{"formula": "saddle point for the gas-phase NbH₃Cl₂ + SiH₄ → NbH₄Cl + SiH₃Cl ligand-exchange reaction", "case": "singlet path", "xc": "ωB97X-D3(BJ)", "Nb-Cl distance (breaking bond) [Å]": 2.51, "Nb-Cl Mayer bond order (breaking bond)": 0.56, "Si-H distance (breaking bond) [Å]": 1.63, "Si-H Mayer bond order (breaking bond)": 0.53, "Nb-H distance (forming bond) [Å]": 1.87, "Nb-H Mayer bond order (forming bond)": 0.41}